DFT-HSE06 predicts that As-on-Ga substitution close to the Al₂O₃/In₀.₅Ga₀.₅As(001) interface, In₀.₅Ga₀.₅As cation-terminated (3.1 Å beneath interface 1 in In₀.₅Ga₀.₅As, upper cation-terminated (001) In₀.₅Ga₀.₅As–Al₂O₃ interface) (remark: one site in one model; this method missed its lab check) has a transition level above valence band of In0.5Ga0.5As (+2/+1) of 0.23 eV.